Calculated properties

formula & space group & theory & remark & result \\
\hline
Ga4 N1 P3 & Cm & PBEsol & - & Hill shear modulus 54.08 GPa; Young's modulus E in the Hill approximation 136.4 GPa; frequency of the highest optical mode at Γ in the computed cell 511.0 cm^-1; mixing energy relative to GaN and GaP in the P63mc structure 165.0 meV/atom; isotropic Poisson ratio (VRH) 0.261; Vickers hardness (empirical model) 8.166 GPa \\
In3P2As & Imm2 & GFN1-xTB (tight binding) & - & Hill shear modulus 21.26 GPa; Young's modulus E in the Hill approximation 57.25 GPa; isotropic Poisson ratio (VRH) 0.347; Vickers hardness (empirical model) 3.210 GPa; polycrystalline longitudinal sound velocity 4.287 km/s; transverse wave speed cT in a polycrystalline solid 2.076 km/s \\
K1 Li2 Rb1 Te2 & P4mm & GAM & - & Hill shear modulus 10.25 GPa; Young's modulus E in the Hill approximation 25.57 GPa; C11 32.88 GPa; C12 9.04 GPa; C13 10.82 GPa \\
Al2 Mo1 Ni1 & P4/mmm & SevenNet-l3i5 (machine-learned potential) & doubtful: it relaxed to a cell whose proportions differ from the given one's by over 8% & Hill shear modulus 48.56 GPa; Young's modulus E in the Hill approximation 132.2 GPa; C11 229.1 GPa; C12 117.1 GPa; C13 146.6 GPa; C33 163.8 GPa \\
Pt5 Sn1 & C2/m & PET-OMat-S (machine-learned potential) & doubtful: it relaxed to a cell whose proportions differ from the given one's by over 8% & Hill shear modulus 33.66 GPa; Young's modulus E in the Hill approximation 95.37 GPa; isotropic Poisson ratio (VRH) 0.417; polycrystalline longitudinal sound velocity 3.581 km/s; transverse wave speed cT in a polycrystalline solid 1.352 km/s; elastic Debye temperature θD 179.6 K \\
Rh1 Si6 Sr1 & P4/mmm & PET-MAD-S 1.6 (machine-learned potential) & - & Hill shear modulus 46.15 GPa; Young's modulus E in the Hill approximation 119.9 GPa; C11 165.0 GPa; C12 52.80 GPa; C13 75.85 GPa; C33 159.7 GPa \\
Ni1 Pt1 W1 & I4mm & MACE-MPA-0 (machine-learned potential) & - & Hill shear modulus 91.23 GPa; Young's modulus E in the Hill approximation 243.2 GPa; C11 408.5 GPa; C12 173.8 GPa; C13 192.9 GPa; C33 281.9 GPa \\
P3 Sb1 Si4 Ta2 V2 & I4mm & SevenNet-0 (machine-learned potential) & - & Hill shear modulus 45.33 GPa; Young's modulus E in the Hill approximation 124.0 GPa; frequency of the highest optical mode at Γ in the computed cell 439.1 cm^-1; isotropic Poisson ratio (VRH) 0.368; polycrystalline longitudinal sound velocity 5.477 km/s; transverse wave speed cT in a polycrystalline solid 2.503 km/s \\
NaInH4 & Cmcm & PET-MAD-S 1.6+D3(BJ) (machine-learned potential) & - & Hill shear modulus 6.74 GPa; Young's modulus E in the Hill approximation 17.27 GPa; isotropic Poisson ratio (VRH) 0.281; polycrystalline longitudinal sound velocity 2.886 km/s; transverse wave speed cT in a polycrystalline solid 1.592 km/s; elastic Debye temperature θD 215.3 K \\
Au1 Ba1 Si1 & Pmma & PET-OMAD-S (machine-learned potential) & - & Hill shear modulus 25.68 GPa; Young's modulus E in the Hill approximation 66.86 GPa; isotropic Poisson ratio (VRH) 0.302; polycrystalline longitudinal sound velocity 3.436 km/s; transverse wave speed cT in a polycrystalline solid 1.831 km/s; elastic Debye temperature θD 205.1 K \\
As4 Be2 Ge1 Sn1 & I-4 & PET-OMat-S (machine-learned potential) & - & Hill shear modulus 42.20 GPa; Young's modulus E in the Hill approximation 103.4 GPa; C11 103.6 GPa; C12 42.84 GPa; C13 41.66 GPa; C33 103.3 GPa \\
Li1 Mg1 O2 Rb1 & C2/m & PBEsol & - & Hill shear modulus 24.50 GPa; Young's modulus E in the Hill approximation 64.18 GPa; isotropic Poisson ratio (VRH) 0.310; polycrystalline longitudinal sound velocity 4.982 km/s; transverse wave speed cT in a polycrystalline solid 2.615 km/s \\
Au1 Hf1 Pt1 Rh1 & Pmmm & PET-OMAD-S (machine-learned potential) & - & Hill shear modulus 101.8 GPa; Young's modulus E in the Hill approximation 263.4 GPa; isotropic Poisson ratio (VRH) 0.293; polycrystalline longitudinal sound velocity 4.440 km/s; transverse wave speed cT in a polycrystalline solid 2.402 km/s; elastic Debye temperature θD 317.8 K \\
C1 Ge3 Si2 & I-4m2 & PET-OMAD-S (machine-learned potential) & - & Hill shear modulus 55.04 GPa; Young's modulus E in the Hill approximation 138.9 GPa; C11 174.3 GPa; C12 45.65 GPa; C13 69.72 GPa; C33 157.5 GPa \\
Ag1 Cu1 Sn1 Y2 & Amm2 & PET-OMAD-S (machine-learned potential) & - & Hill shear modulus 35.96 GPa; Young's modulus E in the Hill approximation 93.11 GPa; isotropic Poisson ratio (VRH) 0.295; polycrystalline longitudinal sound velocity 4.140 km/s; transverse wave speed cT in a polycrystalline solid 2.233 km/s; elastic Debye temperature θD 266.7 K \\
Al1 Ga1 Mg3 S6 & R3m & MACE-MPA-0 (machine-learned potential) & - & Hill shear modulus 17.15 GPa; Young's modulus E in the Hill approximation 46.77 GPa; C11 82.45 GPa; C12 46.23 GPa; C13 41.09 GPa; C33 91.15 GPa \\